Simulation summary

Calculations on LaMgAg4Al2 (R-3m) with DFT (r2SCAN) yield an unscreened Drude ħω_p of 5.21 eV, a lowest principal unscreened plasma frequency of 4.26 eV, a lowest plasmon energy ħω_pl of 11.24 eV, a localized surface plasmon resonance quality factor −ε_1/ε_2 at 633 nm of 0.56, a solar absorptance of an opaque sample of 33 % and a visible light transmission (VLT) through a 10 nm film of 35 %.
With DFT (r2SCAN), we obtain for NbZn3Ga3 (R-3m) an enthalpy of formation of -0.20 eV atom⁻¹.
With r2SCAN+U+rVV10, we obtain for CsK2TiBr6 (P1) an enthalpy of formation of -1.74 eV atom⁻¹.
With r2SCAN + spin-orbit coupling, we obtain for BiGaO3 (Pmc2_1) a valence-band spin splitting of 26 meV, a valence-band spin-splitting coefficient α of 0.28 eV Å and a conduction band spin-splitting energy of 0.00 meV.
Calculations on ICl (P2_1/c) with r2SCAN+rVV10 shifted to the HSE06 gap yield a computed excess of the optical onset over the energy gap of 0.21 eV, a lowest photon energy with direct absorption coefficient α_dir ≥ 10 μm⁻¹ of 3.08 eV, a direct absorption coefficient at 589 nm of 0.00 per μm and an ideal PCE at 0.5 μm absorber thickness (direct transitions only) of 11.0 %.
With DFT (r2SCAN), we obtain for Ti4Mo2Si5 (Ibam) a reflectivity (450 nm) of 49 %, a reflectivity (550 nm) of 50 %, a reflectivity (633 nm) of 49 % and a reflectivity (650 nm) of 49 %.
Calculations on Cs5BiF2 (Cmcm) with r2SCAN+rVV10 yield a hull distance of 54 meV atom⁻¹, a cohesive energy E_c of 2.70 eV atom⁻¹, a mass per unit volume of 4.62 g/cc and an E_form (SOC) of -1.674 eV atom⁻¹.
Calculations on SnP2O7 (Pa-3) with DFT (r2SCAN) yield a Pugh's ratio B/G of 4.90, a longitudinal wave speed c_L of 6.59 km/s, a transverse acoustic velocity of 2.64 km/s, a mean sound velocity v_m of 2.99 km/s, a Debye temperature θ_D of 368 K and a theoretical minimum κ_L of 1.1 W/mK.